Simulation summary

roterbärite (BiPdCuSe3) was studied in HISS, where its theoretical smallest valence-to-conduction band gap at the same k-point equals 1.347 eV.